Calculated properties

crystal; symmetry; case; functional; remark; result
3C-SiC; F-43m; C-site In (In_C), charge +1, 2 unpaired electrons, no free-carrier scattering; HSE06 (partly with r2SCAN force constants) + T-matrix and Boltzmann transport; "the same calculation in r2SCAN missed its lab check on dopants that give free carriers; the defect's scattering is probably a little low; leaves out scattering by the defect's spin or reorientation; may not be converged in the phonon mesh; rough, as its electronic state depends on the k-points"; "defect density threshold for 10% suppression of κph at T = 300 K 1.3e+18 cm^-3; defect density threshold for 50% suppression of κph at T = 300 K 2.2e+19 cm^-3"
clean monoclinic HfO2(001) slab; -; "surface Hf atom (bonded to 5 O, and to O of the adsorbate; 0.8 Å below the adsorbate-free surface's top heavy atom; one of 2 alike) beside intact adsorbed Si(OEt)4, coverage 0.95 per nm²"; HSE06 ΔSCF on r2SCAN+rVV10 geometries; "its lab check passed, but had no case like this; the surface is metastable, as it has a lower form; partly dissociated, with a bond stretched by over 18%; at best metastable, as a reacted form is lower; less sure for a transition metal in a compound"; EB(Hf 4f7/2) − EB(substrate Hf 4f7/2) 0.04 eV
amorphous In-Zn-O with In:Zn = 1:2; -; "13 non-hydroxyl O atoms (those within 4 Å of the defect) at interstitial H (charge -1; as a hydroxyl; nearest metals Zn at 2.3 Å, In at 2.4 Å, Zn at 2.5 Å, Zn at 2.6 Å and In at 3.1 Å)"; DFT (r2SCAN); "not checked against measurements; a learned potential made the glass; it may ionize in a larger cell; metals trap two of the electrons, and in HSE06 such forms are almost never as stable as charge +1; includes a lasting rearrangement of the glass; without the cell's charged background, about 0.2 eV higher per unit of positive charge"; site-averaged initial-state O 1s CLBE shift relative to the same sites without the defect 0.01 eV
Pca2_1 ZrO2 (101) slab in vacuum (8 cation layers); -; polar axis c, 1×2 cell, with 3 × (F⁻ added on the positive face and O replaced by F on the negative face) per 74 Å² cell; r2SCAN+rVV10; not checked against measurements; bulk-referenced out-of-plane strain between cation planes 7 and 8 (labeled from the face with positive bound polarization charge) -6.8 %
reaction H2* + Br* → HBr* + H* on Sc/Si-terminated ScSi(010) (axes c < a < b); -; -; harmonic transition-state theory on optB88-vdW//rev-vdW-DF2; "the same calculation in rev-vdW-DF2 missed its lab check on barriers; probably too high; no saddle, and the path may rise further"; "log10(kf/s⁻¹) at 200 °C, per site at unit coverages -9.4; log10(kf/s⁻¹) at 300 °C, per site at unit coverages -5.6; log10(kf/s⁻¹) at 400 °C, per site at unit coverages -3.0"
Al3InP4; P-43m; In-site Ce (Ce_In), an ordered alloy, in the growth that favours it most, with chemical potentials relative to the elements of -2.81 eV for Ce and 0 eV for In; r2SCAN with HSE06 band edges; not checked against measurements; "formation energy at the VBM for charge state +1 2.04 eV; formation energy at the VBM for charge state 0 2.64 eV; formation energy (EF = Eg/2) 2.64 eV"
clean Ru(10-10) single-crystal surface; -; ordered monolayer of the phosphonic acid C8H19O3P (R-PO(OH)2 → RPO3H* + ½ H2, R = octyl); BEEF-vdW on rev-vdW-DF2 geometries; this kind of calculation missed its lab check; optimal packing density in terms of energy per molecule, comparing 3.49 and 4.36 4.36 molecules/nm²
bixbyite Y2O3; -; O–Zr complex (O_i–Zr_Y), in its lowest form at each charge; DD-r2SCAN; "the supercell may bias an open shell's anisotropy; unreliable, as a carrier is only weakly bound; not checked against measurements"; "lowest principal value of the defect elastic dipole, q = -2, Fermi energy at the valence-band maximum (expansion positive) 1.3 eV; intermediate principal value of the elastic dipole tensor (positive = expansive) for charge state -2, Fermi level at the VBM 3.9 eV; highest principal component of the elastic dipole tensor, P_max (charge state -2, Fermi level at the valence band maximum, positive for expansion of the host) 7.4 eV"
thermal ALD of TiSi2 on Si/Ti-terminated C54-TiSi2(131) (axes a < b < c) from TiCpCl3, then SiCl4, then H2; -; doses: 10 Pa for 2 s then 100 Pa for 10 s then 100 Pa for 10 s, with 5 s purges; a mean-field microkinetic model on RPBE//rev-vdW-DF2 (worse than guessing on published processes); "this model missed its lab check; the model has no sink for the precursor's carbon, so any that stays limits growth; some by-products' volatility is assumed; no growth of TiSi2, with solid TiC favoured; that may be false, as this functional puts deposition too far uphill"; "net Si loading per cycle at T = 200 °C 0.00 atoms/nm²; net Ti loading per cycle at T = 200 °C 0.00 atoms/nm²; net Si loading per cycle at T = 300 °C 0.00 atoms/nm²; net Ti loading per cycle at T = 300 °C 0.00 atoms/nm²"
gaseous SiH(OEt)3; -; name: triethoxysilane; binary-encounter-Bethe (BEB) theory on G0W0 levels//ωB97X-D3(BJ); not checked against measurements; electron energy at which the ionization cross section peaks 79 eV
clean Si(001)-(2×1) surface; -; band of the Si-C stretch of CH3 bonded to Si (one mode per cell) at the reacting site after the step SiH3CH3(g) → SiH2CH3* + H* (at the two atoms of one dimer (bare Si and bare Si)), 2.4 nm² cell; r2SCAN+rVV10; the product may have lower forms; "average length of the bonds undergoing the stretching vibration 1.870 Å; bond-projected interatomic force constant in Cartesian coordinates 14.3 eV/Å²; weight of the assigned motion in the band 78 %"
uncovered (110) face of tantalum; -; "O atom (in CO; bonded to C, and to 2 Ta of the surface) of reacted W(CO)6 (split into C5O5W (on Ta) and CO (on Ta)), coverage 0.81 per nm²"; r2SCAN+rVV10; other products may be lower; "length of the O–C bond 1.35 Å; length of the shortest bond from oxygen to surface tantalum 2.16 Å; largest O(adsorbate)–Ta(surface) bond distance 2.20 Å; height h above the top non-H atom of the adsorbate-free slab 1.6 Å"